DFT results

Compound  Symmetry  System  Functional  Remark  Result  measured
Cu2Sb3Sn  Amm2  at 1.5 GPa  r2SCAN+D3(BJ)  -  electronic density of states near the Fermi level (within about 0.2 eV) 0.376 states/eV per atom  -
rhombohedral As2BeGe  R3m  at the lattice parameters of BeSnAs2  PBEsol+D3(BJ)  -  electronic density of states near the Fermi level (within about 0.2 eV) 0.090 states/eV per atom  -
orthorhombic CoMgMn4O8  F222  -  DFT-r2SCAN  -  largest single-site spin moment (m_max) 3.730 μ_B  -
HfNb2Se8Zr  -  2D form, at the lattice parameters of HfZrTi2Se8  DFT-PBEsol  -  mean nearest-neighbour distance 2.609 angstrom; separation of the outermost nuclei along the surface normal 3.299 angstrom; mean bond length between the Nb site and its 6 nearest neighbours 2.608 angstrom  -
tetragonal Hg5S4Te  I-4m2  -  r2SCAN0  -  computed band gap 0.60 eV  -
hexagonal Co2GaGePt2  P-6m2  -  DFT-PBE  doubtful: it includes the strain energy of another functional's geometry  ΔH_f -0.18 eV/atom  -
tetragonal BiCuOSe  P4/nmm  -2% (110) biaxial strain  PET-OMat-S (machine-learned potential)  without LO-TO splitting  highest-frequency Γ mode without LO–TO splitting 439 1/cm  -
Ti2Cr2FeSb2  I4/m  -  DFT-PBE  -  unit cell dimension a 10.10 angstrom; lattice parameter c 4.658 angstrom  -
C14 Mg2Sr  -  -  DFT-PBEsol  doubtful: the k-mesh, or the interpolation on it, may be too coarse  unit cell dimension a 6.443 angstrom; lattice parameter c 10.16 angstrom  a = 6.439, c = 10.494 Å (MgZn2 type (C14))
TaNbO5  Pmn21  +1% uniaxial strain along [001]  HSE06@PBE  -  computed band gap 4.05 eV  -
B2 AlSc  Pm-3m  -  MS2  -  electronic density of states near the Fermi level (within about 0.2 eV) 0.345 states/eV per atom; mean Fermi speed 5.090 10⁵ m/s; polycrystalline shear modulus in the Voigt-Reuss-Hill approximation 47.75 GPa; Young's modulus E in the Hill approximation 119.8 GPa; C11 98.78 GPa; C12 72.50 GPa  -
cubic AlAuCuPd  F-43m  pressurized to 5 GPa  DFT-PBE  -  volume 14.6 Å³ per atom  -
hexagonal aluminum diboride (AlB2)  P6/mmm  -  PET-OMat-S (machine-learned potential)  -  ΔH_f -0.03 eV/atom  formation enthalpy = -67 kJ/mol (hexagonal)
orthorhombic GaN3ScY  Imm2  +3% (001) biaxial strain  DFT-PBEsol  -  unit cell dimension a 3.292 angstrom; unit cell dimension b 4.803 angstrom; lattice parameter c 9.355 angstrom; density 5.515 g cm⁻³; mean nearest-neighbour distance 2.220 angstrom; minimum distance from Y to its nearest neighbors 2.321 angstrom  -
MoTe2  -  sheet, +1.6% uniaxial strain in its plane, at right angles to a shortest lattice vector, other dimensions held  DFT-r2SCAN  -  CBM depth below vacuum 4.05 eV  -
Cl3Ga4N3  -  2D form, +2% uniaxial strain along the shortest lattice vector  HSE06@PBE  doubtful  CBM depth below vacuum 3.93 eV  -
orthorhombic perovskite potassium niobate  -  uniaxial strain ε = -2% along [100]  DFT (LDA)  -  computed band gap 2.33 eV  -
PtAu  P-6m2  -  DFT-r2SCAN  -  unit cell dimension a 2.803 angstrom; lattice parameter c 4.829 angstrom; density 19.81 g cm⁻³; mean nearest-neighbour distance 2.803 angstrom; minimum distance from Au to its nearest neighbors 2.803 angstrom; longest Au–X distance (X = first-shell neighbor) 2.907 angstrom  -
S3SeSn2  -  2D form  revPBE  -  IP 6.45 eV  -
rhombohedral HfS8Sn3  R-3m  +1.5% equibiaxial strain in (0001), other strain components zero  DFT-r2SCAN  -  computed band gap 1.09 eV  -
InNa3O2  Pmmm  -  MACE-MPA-0 (machine-learned potential)  -  polycrystalline shear modulus in the Voigt-Reuss-Hill approximation 24.19 GPa; Young's modulus E in the Hill approximation 59.08 GPa; largest normal-mode wavenumber at the simulation cell's Brillouin-zone center 395.2 1/cm  -
tetragonal PdRuSi2Zr  I-4m2  -  DFT-PBE  -  volume 15.7 Å³ per atom  -
tetragonal As2Ga2InP  I-4m2  -  DFT (LDA)  -  hole effective mass (harmonic mean over directions) 0.063 m₀; polycrystalline shear modulus in the Voigt-Reuss-Hill approximation 40.21 GPa; Young's modulus E in the Hill approximation 101.8 GPa; C11 133.5 GPa; C12 28.58 GPa  -
La2CoCuSb4  P-4m2  -0.75% biaxial strain in the (001) plane  DFT-PBEsol  doubtful  largest single-site spin moment (m_max) 0.767 μ_B  -